DFT results

With r2SCAN, we obtain for W solute in TaSi$_2$ (tantalum disilicide) (P6$_2$22) (chemical-potential range limited by precipitation of the pure elements or by vacancies forming spontaneously, without other compounds as competing phases) (remark: this method missed its lab check; this route is in doubt) an activation energy for Ta-vacancy-mediated diffusion at equilibrium under Ta-rich conditions, referenced to the most stable site of 9.24 eV and an equilibrium activation energy for diffusion by the Ta vacancy mechanism, relative to its most stable site (Si-rich limit) of 7.87 eV.

Calculations on Cu solute in TaC (tantalum carbide) (Fm$\bar{3}$m) (chemical-potential range limited by precipitation of the pure elements or by vacancies forming spontaneously, without other compounds as competing phases) with RPBE on r2SCAN geometries (remark: the same calculation in r2SCAN missed its lab check) yield an activation energy for Ta-vacancy-mediated diffusion at equilibrium under Ta-rich conditions, referenced to the most stable site of 6.74 eV, an equilibrium activation energy for diffusion by the C vacancy mechanism, relative to its most stable site (Ta-rich limit) of 2.57 eV, an equilibrium activation energy for diffusion by the Ta vacancy mechanism, relative to its most stable site (C-rich limit) of 6.15 eV and an activation energy for C-vacancy-mediated diffusion at equilibrium under C-rich conditions, referenced to the most stable site of 3.64 eV.

With RPBE on r2SCAN geometries, we obtain for Ni solute in Ta$_2$N (ditantalum nitride) (P$\bar{3}$1m) (chemical-potential range limited by precipitation of the pure elements or by vacancies forming spontaneously, without other compounds as competing phases) (remark: the same calculation in r2SCAN missed its lab check) an activation energy for Ta-vacancy-mediated diffusion at equilibrium under Ta-rich conditions, referenced to the most stable site of 5.00 eV and an equilibrium activation energy for diffusion by the Ta vacancy mechanism, relative to its most stable site (N-rich limit) of 3.83 eV.